SnW<sub>2</sub>MoS<sub>8</sub> in Pmm2, #25, point defect I<sub>S</sub> (next to 1 Mo and 2 W), 1-in-16 replacement by rVV10 => density of states within about 0.4 eV of the Fermi level 0.305 states/eV per atom
ScCuB in Cmcm, #63, neutral point defect V<sub>B</sub>, 30-atom simulation cell by MS-B86bl => density of states within about 0.4 eV of the Fermi level 0.389 states/eV per atom
WH in P-3m1, #164, point defect Ta<sub>W</sub>, 1-in-18 replacement by r2SCAN+SOC => density of states within about 0.4 eV of the Fermi level 0.362 states/eV per atom
Nb<sub>3</sub>Te in Pm-3n, #223, point defect Li<sub>Nb</sub>, with 16.7% lithium by WC => density of states within about 0.4 eV of the Fermi level 0.696 states/eV per atom
YCo<sub>2</sub>P<sub>2</sub> in P-3m1, #164, neutral point defect V<sub>Co</sub>, 30-atom simulation cell by MS2 => density of states within about 0.4 eV of the Fermi level 0.665 states/eV per atom
Ni2CuAl3 in P21/m, neutral Al-on-Ni antisite (site 1 of 2), 24-atom cell by DFT-HSE06 => density of states within about 0.4 eV of the Fermi level 0.185 states/eV per atom
CaMg<sub>5</sub>Ga<sub>2</sub> in Immm, #71 by AM05 => density of states within about 0.4 eV of the Fermi level 0.389 states/eV per atom
HfWSi in Pnma, #62, point defect C<sub>Si</sub>, 1-in-8 replacement by DFT-PBEsol => density of states within about 0.4 eV of the Fermi level 0.410 states/eV per atom
Ta<sub>2</sub>CS<sub>2</sub>, ultrathin sheet by HISS => density of states within about 0.4 eV of the Fermi level 0.205 states/eV per atom
Y<sub>2</sub>CoIn<sub>8</sub> in Cmmm, #65 by AM05 => density of states within about 0.4 eV of the Fermi level 0.421 states/eV per atom
Zr<sub>2</sub>Ti<sub>5</sub>NiSi<sub>8</sub> in Pm, #6, neutral point defect O<sub>i</sub>, 32-atom simulation cell by DFT-r2SCAN => density of states within about 0.4 eV of the Fermi level 0.445 states/eV per atom
Pb<sub>2</sub>Sn<sub>3</sub>HgTe<sub>6</sub> in P-1, #2, point defect Sb<sub>Pb</sub>, 1-in-6 replacement by DFT-PBEsol => density of states within about 0.4 eV of the Fermi level 0.266 states/eV per atom
Nb4InSiC2 in P-6m2, #187, neutral In vacancy (V_In), supercell size: 32 atoms by SG4 => density of states within about 0.4 eV of the Fermi level 0.498 states/eV per atom
MgLa<sub>7</sub> in Fm-3m, #225, neutral point defect V<sub>La</sub> (next to 12 La), 32-atom simulation cell by DFT-HSE06 => density of states within about 0.4 eV of the Fermi level 1.067 states/eV per atom
B8 AlP, point defect Hg<sub>Al</sub>, 1-in-18 replacement by DFT-r2SCAN => density of states within about 0.4 eV of the Fermi level 0.219 states/eV per atom
CaCu<sub>3</sub>S<sub>3</sub> in R-3, #148, point defect Ba<sub>Ca</sub>, 1-in-8 replacement by DFT-HSE06 => density of states within about 0.4 eV of the Fermi level 0.466 states/eV per atom
VNb<sub>2</sub>TaC<sub>4</sub> in R-3m, #166, point defect B<sub>C</sub> (next to 3 Nb and 3 Ta), 1-in-16 replacement by HLE17 => density of states within about 0.4 eV of the Fermi level 0.461 states/eV per atom
MgY2Sn9 in P4/mmm, Hf substituting for Y, 1 in 4 by DFT-PBEsol => density of states within about 0.4 eV of the Fermi level 0.479 states/eV per atom
TaFe<sub>4</sub>Au in F-43m, #216, neutral point defect V<sub>Au</sub>, 24-atom simulation cell by DFT-PBEsol => density of states within about 0.4 eV of the Fermi level 0.876 states/eV per atom, spin polarisation near the Fermi level -10.74 %, net spin moment of the cell 23.65 μB, largest spin moment on one atom 1.746 μB
Ti<sub>4</sub>Ir<sub>27</sub>Rh in Cmmm, #65 by optB88-vdW => density of states within about 0.4 eV of the Fermi level 0.767 states/eV per atom
W2TiMoTe8 in Pmm2 by optB88-vdW => density of states within about 0.4 eV of the Fermi level 0.450 states/eV per atom
YPd<sub>6</sub>Sb<sub>4</sub> in P-6m2, #187, point defect Bi<sub>Sb</sub> (6-fold site), 1-in-12 replacement by DFT-HSE06 => density of states within about 0.4 eV of the Fermi level 0.328 states/eV per atom
HfW2TiSi4 in Pm, Sc substituting for Ti, 1 in 4 by DFT-HSE06 => density of states within about 0.4 eV of the Fermi level 0.291 states/eV per atom
Mo<sub>2</sub>AlSiGe<sub>2</sub> in Amm2, #38 by DFT-PBEsol => density of states within about 0.4 eV of the Fermi level 0.401 states/eV per atom, energy of mixing from MoAlGe and MoSiGe in the I4mm structure -13.88 meV/atom